EtOH adsorbed on bare monoclinic ZrO2(001), coverage 0.93 per nm², reacted: split into C2H5O (on Zr) and H (on O), 1 O-H bond opened by rev-vdW-DF2//r2SCAN+rVV10 (remark: the surface is metastable, as it has a lower form; other products may be lower) → reactive adsorption energy from the gas (negative if exothermic) -2.42 eV
BCl3 adsorbed on GaN(10-10), with one OH on each top Ga and one H on each top N, coverage 1.01 per nm², reacted: split into BOHCl2 (with OH from the surface, unbound) and Cl (on Ga), 1 B-Cl bond opened by ωB97M-V//r2SCAN+rVV10 (remark: not checked against measurements; other products may be lower) → reactive adsorption energy from the gas (negative if exothermic) -1.92 eV
GeH4 adsorbed on bare rutile TiO2(110), coverage 0.87 per nm², reacted: split into GeH3 (on O) and H (on O), 1 Ge-H bond opened by r2SCAN+rVV10 (remark: not checked against measurements; electrons probably enter the slab's conduction band, so it's sensitive to the cell and method; depends on the slab's thickness; other products may be lower) → reactive adsorption energy from the gas (negative if exothermic) -0.78 eV
SiH(NMe2)3 adsorbed on bare bixbyite In2O3(111), coverage 0.56 per nm², reacted: split into SiC6H18N3 (on In and O) and H (on O), 1 Si-H bond opened by rev-vdW-DF2//r2SCAN+rVV10 (remark: not checked against measurements; electrons probably enter the slab's conduction band, so it's sensitive to the cell and method; other products may be lower) → reactive adsorption energy from the gas (negative if exothermic) -3.96 eV